Calculations on Si: the Si(001) surface with 1 B, 1 Cl and 2 H added, structure 42769b with r²SCAN yield a total energy change from the initial state of -0.64 eV.
With r²SCAN, we obtain for TmScPt (space group #139) (remark: 4f moments left out; the magnetic order is undecided) a net magnetization of 0.17 μB per atom.